First-principles data

At the vdW-DF3-opt2 level, Au4HfScSi2 [Amm2, No. 38] shows an E_form of -0.5 eV per atom.